Calculated properties

VMo₃S₄Te₄ (space group No. 44); HSE06; electronic DOS in a window of about ±0.4 eV centered on the Fermi energy: 0.293 states/eV per atom
ZnLa₃N(112̄0) surface (space group No. 167), film 7.0 angstroms in thickness; HSE06; computed bandgap: 0.00 eV
WNbTa₂C₃ (space group No. 160); vdW-DF-cx; electronic DOS in a window of about ±0.2 eV centered on the Fermi energy: 0.355 states/eV per atom
RhPCl₂ (space group No. 156), free-standing 2D crystal, thickness of 2 layers; r²SCAN+D3(BJ); cleaving energy: 0.33 J/m²
discandium carbide (Sc₂C) (space group No. 164), (112̄0) slab, film 11.5 angstroms in thickness; r²SCAN; electronic DOS in a window of about ±0.2 eV centered on the Fermi energy: 0.746 states/eV per atom
In₂Ni₆C(111) surface (space group No. 225), film 4.3 angstroms in thickness; LDA (remark: doubtful: it includes the strain energy of another functional's geometry); surface formation energy: 1.85 J/m²
AlPd₆Ba₂B (space group No. 12), Al_Pd×, 30-atom host supercell; HSE06; electronic DOS in a window of about ±0.4 eV centered on the Fermi energy: 0.311 states/eV per atom
Ni₃Mg(0001) surface (space group No. 194), film 8.2 angstroms in thickness; v2-sregTM; work function Φ: 4.47 eV
Ta₂Zr₃HfN₆ (space group No. 8), S_N (next to 2 Hf, 2 Ta and 2 Zr), on 1 of 18 sublattice sites; MACE-MPA-0 (machine-learned potential); substitutional energy: 2.18 eV
Nb₃TeCl₇, Va_Cl× (site 2 of 3) in a sheet, 33-atom host supercell; HSE12 (remark: doubtful: differences from other cells or methods may come from unequal k-meshes, smearings or other settings); electron affinity χ: 4.55 eV
Hg2STe (space group I-42d); r²SCAN; mean atomic volume: 30.4 Å^3/atom
Sc4CSeS2 (space group I4/mmm); PET-OMat-S (machine-learned potential) (remark: doubtful: the cell and its end members may not have kept one structure); Sc₄CS₃–Sc₄CSe₃ mixing energy (I4/mmm endmembers as reference): 4.679 meV/atom
Hf3TiO8 (space group Pm), Zr substituting for Hf (site 3 of 3), 1 in 12; HSE06 (remark: doubtful: two programs disagree under PBEsol); substitutional energy: 0.05 eV
In₅AsP₃Sb (space group No. 1); r²SCAN; hole eff. mass (directional harmonic avg.): 0.108 m0; In₅As₄Sb–In₅P₄Sb mixing energy (I4̄ endmembers as reference): 1.140 meV/atom
monoclinic zirconium oxide (space group No. 14), In_Zr, on 1 of 16 sublattice sites; LDA (remark: doubtful); net spin magnetisation per cell: 0.002 μ_B; maximum local spin moment: 0.000 μ_B
MoW₂ZrSe₈ (space group No. 25); r²SCAN+D3(BJ); crystallographic density D_x: 7.628 g/cc; average nearest-neighbor distance: 2.553 Å; a-axis length: 3.379 Å; b lattice parameter: 12.95 Å; cell length c: 5.904 Å; average distance from Se to its 3 nearest neighbors: 2.572 Å
Cu₄Ni₃ (space group No. 139), Va_Ni× (next to 4 Cu and 8 Ni), 35-atom supercell, Cu-rich conditions; BEEF-vdW (remark: doubtful: it includes the strain energy of another functional's geometry); energy of formation: 1.18 eV
ZnHgS₂, film with its surfaces parallel to the (112̄0) planes, ~8 Å thick, indexed on the ordered crystal's axes, outermost S replaced by Se; MS-B86bl; electron affinity χ: 4.00 eV
Sb₂AsS₂ (space group No. 12), C_As, on 1 of 6 sublattice sites; HSE06+D3(BJ); substitutional energy: 3.52 eV
GaCuPd₆ (space group No. 123), Pd_Ga×, 32-atom host supercell; r²SCAN; average outward relaxation of the first-neighbor shell around the defect: 0.030 Å; maximum host-atom displacement Δr_max: 0.038 Å
RhFe₇ (space group No. 229), Va_Rh×, 32-atom supercell, Rh-rich conditions; SevenNet-0 (machine-learned potential); energy of formation: 2.82 eV
CuRhV₆ (space group No. 200), Fe_Rh, on 1 of 4 sublattice sites; PBEsol; substitutional energy: 0.44 eV
HfNi12Al3 (space group P4/mmm), Ag substituting for Ni (site 3 of 5), 8.33% Ag; PBEsol; a-axis length: 3.644 Å; cell length c: 14.09 Å; average distance from the impurity site to the 12 nearest atoms: 2.590 Å; ΔV/V (per-atom volumes): 3.574 %
BaN₃Cl(010) surface (space group No. 11), film 8.9 angstroms in thickness; HSE06; ionisation energy: 6.46 eV
AISe (AgInSe₂) (space group No. 166), Co_In, on 1 of 7 sublattice sites; HSE06 (remark: doubtful: it includes the strain energy of another functional's geometry); substitutional energy: 0.85 eV
ScTeSe(010) surface (space group No. 63), film 14.5 angstroms in thickness; r²SCAN; work function Φ: 6.38 eV
FeLa₂NaO₆ (space group No. 148); GAM; computed largest energy gap near the Fermi level: 0.966 eV; computed ε(lowest unoccupied) − ε(highest occupied): 0.966 eV
PdRh₆Ru (space group No. 123), Va_Rh× (next to 2 Pd, 8 Rh and 2 Ru), 32-atom host supercell; HSE06; electronic DOS in a window of about ±0.4 eV centered on the Fermi energy: 0.895 states/eV per atom
Cu₃TiS₄ (space group No. 215); HSE06; electronic DOS in a window of about ±0.4 eV centered on the Fermi energy: 0.615 states/eV per atom
K₂CsBr₃ (space group No. 71); PBEsol; computed largest energy gap near the Fermi level: 4.256 eV; computed ε(lowest unoccupied) − ε(highest occupied): 4.256 eV
Ta₂ScYO₈ (space group No. 5), P_O (site 4 of 4), on 1 of 16 sublattice sites; r²SCAN; a-axis length: 6.939 Å; b lattice parameter: 11.01 Å; cell length c: 5.068 Å; mean shortest interatomic distance from the doping site: 2.411 Å; ΔV/V (per-atom volumes): 4.859 %
TiHfN₂(112̄0) surface (space group No. 166), film 4.6 angstroms in thickness; optB88-vdW; electronic DOS in a window of about ±0.2 eV centered on the Fermi energy: 0.621 states/eV per atom